We ran hybrid DFT (HSE06) on Sn on Si's site near the interface of SiO2 on Si0.75Ge0.25(001) strained to Si (1.1 Å into the amorphous SiO2 from interface 1, at a site bonded to 4 O) (remark: one site in one model; one charge is only metastable; this method missed its lab check; includes rebonding) and found that its vertical level above valence band of Si0.75Ge0.25 (charge -1 to 0) is -0.17 eV, its relaxation energy after the vertical transition (charge -1 to 0) is 2.02 eV and its mass-weighted displacement ΔQ between the charge states (0/-1) is 14.2 amu^½ Å.